ordered KTe0.75Se0.25 (Pm, no. 6) by r2SCAN (remark: doubtful) -> mean electron effective mass 0.84 m_e
SrAsH (R3m), -1.5% biaxial strain in the (0001) plane by PBEsol -> mean electron effective mass 0.33 m_e
GaBN2 (P-6m2, no. 187) by TASK -> mean electron effective mass 0.87 m_e
C2H3AgClN (P21/m), at 1.5 GPa by SG4 -> mean electron effective mass 1.88 m_e
Kr (Fm-3m), at 1.5 GPa by TASK -> mean electron effective mass 0.45 m_e; vs observed: Kr (solid, Fm-3m) at ambient pressure: electron mass = 0.5 m_e (from Wannier series of methyl iodide impurity, impurity absorption spectra)
germanium diarsenide (Pbam, no. 55) by rev-vdW-DF2 -> mean electron effective mass 0.12 m_e
PbZn2O3 (Immm), at 5 GPa by PBEsol+U -> mean electron effective mass 0.92 m_e
AsS (C2/c), at 1.5 GPa by rev-vdW-DF2 (remark: doubtful) -> mean electron effective mass 0.53 m_e
BaPdO3 (P63/mmc, no. 194) by BEEF-vdW -> mean electron effective mass 1.18 m_e
ordered In0.5Ga0.25Al0.25P (R3m, no. 160), +0.8% isotropic strain within the (0001) plane by r2SCAN -> mean electron effective mass 0.14 m_e
C16F8I2 (P21/c), at 2 GPa by r²SCAN+D3(BJ)-ATM -> mean electron effective mass 2.37 m_e
C4OS5 (Pc), at 8 GPa by r²SCAN+D3(BJ) -> mean electron effective mass 1.49 m_e
Bi2SbGaS6 (R3m), at 3 GPa by HSE06+D3(BJ) -> mean electron effective mass 0.23 m_e
C5FeO5 (C2/c, no. 15), pressure: 3 GPa by r²SCAN+D3(BJ) (remark: doubtful: two programs disagree under rVV10) -> mean electron effective mass 3.47 m_e
Ca2Sc3GaB4O14 (R3, no. 146) by r2SCAN -> mean electron effective mass 0.62 m_e
La4SiGeBr4 (P2/m), +1.2% shear strain between [100] and [010] by EV93 (remark: doubtful) -> mean electron effective mass 0.48 m_e
vacancy-ordered double perovskite rubidium hexachloroplatinate(IV), +1% isotropic strain within the (001) plane by LDA (remark: doubtful: the result may have an error that comes from the set-up or the analysis) -> mean electron effective mass 0.69 m_e
CsBaHgBi (F-43m, no. 216) by optB88-vdW -> mean electron effective mass 0.17 m_e
LiIn2AsS2 (I-4m2, no. 119) by PBEsol -> mean electron effective mass 0.10 m_e
ordered In0.125Ga0.375Al0.5N (P3m1, no. 156), under uniaxial strain of +2.25% in the [0001] direction, other dimensions fixed by PBEsol -> mean electron effective mass 0.26 m_e
La2Zr2O7 (Fd-3m), +2% biaxial strain in the (001) plane by SCAN -> mean electron effective mass 0.99 m_e
LiAgF2 (Pmma) by r2SCAN -> mean electron effective mass 0.50 m_e
CsCl-type strontium telluride, pressure: 1 GPa by r2SCAN -> mean electron effective mass 0.37 m_e
rubidium uranate (Cmmm, no. 65) by AM05 (remark: doubtful) -> mean electron effective mass 6.78 m_e